monoclinic ordered YInSc<sub>2</sub>Al<sub>0.5</sub>Ga<sub>1.5</sub>N<sub>6</sub> in C2, #5 / GGA-PBEsol (remark: doubtful: it includes the strain energy of another functional's geometry) / YInSc<sub>2</sub>Al<sub>2</sub>N<sub>6</sub>–YInSc<sub>2</sub>Ga<sub>2</sub>N<sub>6</sub> mixing energy (C2 endmembers as reference): -1.829 meV/atom